Formula & Symmetry & System & Functional & Remark & Result \\
\hline
diamond cubic Si & Fd-3m & As on Si's site next to Pt on Si's site, charge -1, spin 1, about C3v symmetry & HSE06 & the ground state is unsure; sensitive to the k-mesh & net spin on all the As atoms 0.03 electrons; net spin on all the Pt atoms 0.49 electrons; net spin on all the Si atoms 1.48 electrons \\
zinc-blende GaAs & F-43m & N on As's site next to a vacancy of Ga, charge -2, spin 1/2, about C1 symmetry & r²SCAN on HSE06 geometries & - & net spin on all the As atoms 0.84 electrons; net spin on all the Ga atoms 0.15 electrons; net spin on all the N atoms 0.00 electrons \\
4H-SiC & P6$_{3}$mc & O$_\text{C}$–As$_\text{Si}$ pair, 4H, charge state +2, S = 1/2, hexagonal C and quasi-cubic Si sites, approximately Cs symmetry & DD-PBE0 on HSE06 geometries & - & net spin on all the As atoms 0.44 electrons; net spin on all the C atoms 0.31 electrons; net spin on all the O atoms 0.11 electrons; net spin on all the Si atoms 0.13 electrons \\
zincite (ZnO) & - & As$_\text{O}$, charge state +1, total spin 1, approximate point group C1 & DD-PBE0 on HSE06 geometries & - & net spin on all the As atoms 1.10 electrons; net spin on all the O atoms 0.55 electrons; net spin on all the Zn atoms 0.35 electrons \\